Computed values

Task: estimate the HSEsol result for SrMgCu2Si2 (P-3m1, #164).
Answer: single-crystal elastic constant C33 114.8 GPa, single-crystal elastic constant C44 42.60 GPa, Hill-averaged Poisson ratio 0.221, speed of sound (longitudinal, polycrystalline) 5.665 km/s, polycrystalline shear wave velocity 3.392 km/s and θ_D from elastic constants 426.6 K

Task: estimate the r²SCAN result for PtCoNi2Si2 (P4mm).
Answer: ΔH_f -0.47 eV atom⁻¹

Task: estimate the CAM-B3LYP result for AgZnSO4F (C2/c, #15).
Answer: V/N 12.4 A^3/atom

Task: estimate the GGA-PBEsol result for B6N2P2SbAs (P1, #1).
Answer: ΔH_f -0.15 eV atom⁻¹

Q: What does HSE06+D3 give for CaAl2S4 (R-3m, #166) (remark: without LO-TO splitting)?
A: The top zone-centre optical mode is 601 cm⁻¹.

Q: What does MACE-MPA-0 (machine-learned potential) give for CuAuSn (I4/mmm, #139) (remark: without LO-TO splitting)?
A: The top zone-centre optical mode is 159 cm⁻¹.

Task: estimate the r²SCAN result for CaZnSn (F-43m, #216) (remark: doubtful).
Answer: λ 0.111 and electronic mean free path ℓ at 300 K 21.92 nm

Q: What does r²SCAN give for TaRh2 (Cmcm) (-3.6% biaxial strain in the (010) plane)?
A: The V/N is 14.5 A^3/atom.